With HSE06, we obtain for CaMgAg₂Al₂ (space group #164) a theoretical band gap of 0.00 eV.